Computed values

triclinic Pb<sub>8</sub>S<sub>4</sub>Se<sub>3</sub>Te (space group P-1, no. 2), neutral Te on the S site (site 1 of 2), 32-site supercell, all Δμ = 0 relative to the elemental phases by GGA-PBEsol → formation energy 0.6 eV
ZrMoSi4C6 (space group Pmm2), neutral C-on-Si antisite (site 3 of 4), 48-atom cell, from the pure elements by PET-OMAD-S (machine-learned potential) → formation energy 3.8 eV